LaY(AsO$_4$)$_2$ [I$\bar{4}$], absolute temperature 300 K by r2SCAN -> median free path (heat carriers) 27 nm, median speed (heat carriers) 3.1 km/s, median lifetime (heat carriers) 7.0 ps
Cs3In2Cl9 [R-3c], at 300 K by r²SCAN+rVV10 -> median free path (heat carriers) 11 nm, median speed (heat carriers) 1.5 km/s, median lifetime (heat carriers) 6.4 ps
Na$_4$BiIn$_3$S$_8$ [R$\bar{3}$m], absolute temperature 300 K by r2SCAN -> median free path (heat carriers) 17 nm, median speed (heat carriers) 2.3 km/s, median lifetime (heat carriers) 6.7 ps
Ba$_4$MgSi$_2$N$_6$ [Fddd], absolute temperature 300 K by r2SCAN -> median free path (heat carriers) 6.5 nm, median speed (heat carriers) 2.6 km/s, median lifetime (heat carriers) 3.4 ps